First-principles data

amorphous SiO₂ with a surface Si-CH₃ density of 4.1 nm⁻², surface O atom (bonded to 2 Si; 4.0 Å below the adsorbate-free surface's top heavy atom) beside reacted Hf(OiPr)4 (split into C9H21HfO3 (on O) and C3H7O (on Si)), adsorbate coverage of 0.34 per nm² | PBEsol ΔSCF on r2SCAN+rVV10 geometries (remark: its lab check passed, but had no case like this; one small patch, and a learned potential made the glass; other products may be lower) | core-level O 1s binding energy (from the vacuum level of the adsorbate-free surface, calibrated to one measured line) 537.38 eV | core-level O 1s binding-energy shift (relative to the substrate's own line) 0.08 eV
perovskite SrZrO₃:Zn,Ta (1 Zn_Zr + 2 Ta_Zr per 8 f.u.), most stable configuration found, cell and ions fully relaxed, P1̄ symmetry | r2SCAN+rVV10 (remark: not checked against measurements) | share of O in the valence band edge 0.72 | share of Zn in the valence band edge 0.24 | share of Zr in the conduction band edge 0.46 | share of Ta in the conduction band edge 0.42 | share of O in the conduction band edge 0.07 | share of Sr in the conduction band edge 0.05
F-covered Rh(111) at a coverage of 16.1 F atoms/nm², starting from the clean surface, removal of one surface atom as RhF(g), 0.75 nm² supercell | r2SCAN+rVV10 (remark: not checked against measurements; a rebuilt layer, which a real surface needn't reach; an upper bound; r2SCAN+rVV10's magnetism here may be an artefact) | removal energy (at the easiest site found, with any ligands taken from the surface) 5.30 eV
HfCp2Cl2 adsorbed on Si-terminated HfSi(210) (axes b < c < a) | rev-vdW-DF2 (remark: this method missed its lab check on binding energies) | harmonic free energy of adsorption at 10 Pa (200 °C) -0.53 eV | harmonic free energy of adsorption at 10 Pa (300 °C) -0.24 eV | harmonic free energy of adsorption at 10 Pa (400 °C) 0.04 eV
WN (No. 221), lanthanum substituting for tungsten | r²SCAN | Bader charge of La 1.40 e | magnetic moment of La 0 μB | relaxation volume 14.1 Å³ | shortest La-N distance 2.28 Å
monoclinic HfO₂, hydrogen interstitial neighboring barium substituting for hafnium, spin-polarized, total moment 1 μB at charge state 0 and 0 μB at charge state -1, not the lowest-energy structure but a metastable one at charge state -1 | r²SCAN (remark: one charge is never the lowest (negative U)) | mass-weighted displacement ΔQ between the charge states (0/-1) 5.00 amu^½ Å | largest displacement of an atom between the charge states (0/-1) 0.30 Å
Co_6 cluster on the clean m-ZrO₂(1̄11) surface, minimum-energy configuration found, non-reacted with the surface | PBEsol (remark: the same calculation in r2SCAN+rVV10 missed its lab check; rests on an intact structure that is metastable against reacting with the surface) | binding energy per atom against isolated adatoms (positive if bound) 1.87 eV | energy to detach one atom as an isolated adatom 2.22 eV
Aurivillius-phase SrBi₂Ta₂O₉ (No. 36), palladium interstitial | HSE06 (remark: a lower state may be missing; less sure for a partly filled d or f shell; the host's gap is unsure; this method missed its lab check) | transition level above valence band (+2/+1) 2.38 eV | transition level below conduction band (+2/+1) 1.38 eV | transition level above valence band (+1/0) 2.66 eV | transition level below conduction band (+1/0) 1.10 eV
gaseous VCl3(NEt2), name: trichloro(diethylamido)vanadium | binary-encounter-Bethe (BEB) theory on G0W0 levels//ωB97X-D3(BJ) (remark: not checked against measurements) | peak total electron-impact ionization cross section 27.5 Å² | electron energy at the peak of the ionization cross section 74 eV
interstitial fluorine in amorphous indium zinc oxide (In:Zn = 1:1), site-averaged value | r2SCAN + transition-state theory (remark: a learned potential made the glass; not checked against measurements; a lower hop is often missed; one hop doesn't show how mobile it is; leaves out hops that are too fast for the theory, which lowers the mean) | log10 of the lowest-barrier hop's rate per second (charge -1, F moves to another place, at 100 °C) -1.3 | log10 of the lowest-barrier hop's rate per second (charge -1, F moves to another place, at 250 °C) 2.7 | log10 of the lowest-barrier hop's rate per second (charge -1, F moves to another place, at 400 °C) 4.9
rutile SnO₂, calcium substituting for tin, charge -1, spin 1/2, about Cs symmetry, nucleus: Sn with 6 O at 2.06 to 2.08 Å, 3.58 Å from the atom with the most spin | PBEsol on HSE06 geometries (remark: the isotropic part lacks core polarization) | isotropic ¹¹⁹Sn hyperfine coupling a 25.3 MHz | axial ¹¹⁹Sn hyperfine coupling b (A∥ = a + 2b) -0.29 MHz
intermediate (INT) along the aqueous-phase pathway for Si–O bond breaking by F⁻ in the SiF₃-OSi(OH)₃ cluster model of SiO₂, no further explicit waters, etchant at 1 mol/L, associative path; at this point: adduct | ωB97M-V/SMD//B3LYP-D4 | Si-O Wiberg bond order (bond to the leaving group) 0.68 | intrinsic atomic orbital charge on the central Si 2.06 e | intrinsic atomic orbital charge on the leaving O -1.03 e